Computed values

the reaction cyclo[C(CHC)CH(O)CHCCCH]* → cyclo[C(CH)CH(O)CHCCCH]* + C* on Ru(10-11) was studied in optB88-vdW//rev-vdW-DF2 (remark: not checked against measurements), where its Δ_rE for separately adsorbed species equals -0.27 eV.
Within optB88-vdW//rev-vdW-DF2, the reaction Mo(N(CH3)2)* → Mo(CH3NCH2)* + H* on Mo(321) (remark: this method puts whole depositions too far uphill) is found to have a Δ_rE for separately adsorbed species of -0.68 eV.